First-principles data

At the HSE06-D3(BJ) on r2SCAN+rVV10 geometries level, an AP-stacked bilayer of GaSe-structured AlS with the AbbA CbbC stacking sequence (bottom-up stacking notation, uppercase anions) (remark: not checked against measurements; sensitive to the layer spacing, which this method didn't relax) shows an E − E(AbbA BaaB) of 2.30 meV per unit cell.

At the r2SCAN+rVV10 level, a bilayer of GaSe-type GaInS2 (S-Ga-In-S from the bottom) on GaSe-type GaInS2 (S-In-Ga-S from the bottom) with its upper layer shifted 1/6 of the cell's long diagonal from AbbA AccA stacking (sites lettered from the bottom, anions in capitals, AbbA BaaB is at 1/3) (remark: not checked against measurements) shows an E − E(AbbA BaaB) of 47.85 meV per unit cell and an interlayer separation measured between the facing planes of atoms of 3.525 angstrom.